First-principles data

crystal, symmetry, system, method, remark, result
monoclinic HfO2, P21/c, "Ca on Hf's site next to W on Hf's site, in its lowest form at each charge", HSE06, the supercell may bias an open shell's anisotropy; not checked against measurements, "sensitivity of the defect formation energy to biaxial tensile strain in the (001) plane, charge state -2, electron chemical potential at the VBM -166 meV/%; dE^f/dε under [100] uniaxial tension, charge state -2, EF = EV -117 meV/%"
hafnon (HfSiO4), -, "Si-vacancy pair (Si(Hf)–V(O)), ground-state configuration in each charge state", HSE06, the supercell may bias an open shell's anisotropy; not checked against measurements, "sensitivity of the defect formation energy to biaxial tensile strain in the (001) plane, charge state -1, electron chemical potential at the VBM 20 meV/%; dE_f/dε for uniaxial stress ∥ [100] (ε > 0 in tension, q = -1, EF = E_VBM, min. over orientations) -19 meV/%; formation energy change per unit tensile strain under [100] uniaxial stress, highest value over orientations, q = -1, EF at the valence band maximum 38 meV/%"
MgO, Fm-3m, "B on Mg's site next to Ti on Mg's site, in its lowest form at each charge", DD-r2SCAN, the supercell may bias an open shell's anisotropy; not checked against measurements, "lowest (most negative or least positive) strain derivative of the formation energy among defect orientations, (001) biaxial tension, charge state +2, Fermi level at the valence band maximum -108 meV/%; max. slope of formation energy vs. (001) biaxial tensile strain across orientational variants of the defect, q = +2, EF = VBM -62 meV/%; dE_f/dε for uniaxial stress ∥ [110] (ε > 0 in tension, q = +2, EF = E_VBM, min. over orientations) -74 meV/%; formation energy change per unit tensile strain under [110] uniaxial stress, highest value over orientations, q = +2, EF at the valence band maximum -8 meV/%"
beta-Si3N4, No. 176, "B-Hf pair (B(Si)–Hf(Si)), ground-state configuration in each charge state", DD-r2SCAN, the supercell may bias an open shell's anisotropy; not checked against measurements, "strain derivative of the formation energy in charge state 0 under tensile biaxial strain in the (001) plane -146 meV/%; lowest slope of formation energy vs. tensile strain among defect orientations, uniaxial stress along [100], charge 0 -143 meV/%; rate of change of the formation energy with uniaxial-stress tensile strain along [100], q = 0, highest value over orientations 18 meV/%"
quartz (SiO2), No. 154, "Sn-Cu pair (Sn(Si)–Cu(i)), ground-state configuration in each charge state", HSE06, the supercell may bias an open shell's anisotropy; not checked against measurements, "sensitivity of the defect formation energy to biaxial tensile strain in the (001) plane, charge state +2, electron chemical potential at the VBM -73 meV/%; dE_f/dε for uniaxial stress ∥ [100] (ε > 0 in tension, q = +2, EF = E_VBM, min. over orientations) -91 meV/%; formation energy change per unit tensile strain under [100] uniaxial stress, highest value over orientations, q = +2, EF at the valence band maximum 9 meV/%"
monoclinic ZrO2, P21/c, "Cl on O's site next to Y on Zr's site, in its lowest form at each charge", DD-r2SCAN, "the supercell may bias an open shell's anisotropy; unreliable, as a carrier is only weakly bound; not checked against measurements", "sensitivity of the defect formation energy to biaxial tensile strain in the (001) plane, charge state -1, electron chemical potential at the VBM -382 meV/%; dE^f/dε under [100] uniaxial tension, charge state -1, EF = EV -87 meV/%"